Y4AuTe3 (Cmmm, #65), 197Au Mössbauer spectrum by r2SCAN+rVV10 => quadrupole splitting (Au) 2.92 mm/s, field gradient Vzz (Au) 27.0 ×10²¹ V/m², field gradient's asymmetry (Au) 0.34
Y3IrCu3 (C2/m, #12) by r2SCAN => field gradient Vzz (Ir) -19.4 ×10²¹ V/m², field gradient's asymmetry (Ir) 0.58, quadrupole coupling size (Ir) 382 MHz, highest NQR line (Ir) 202 MHz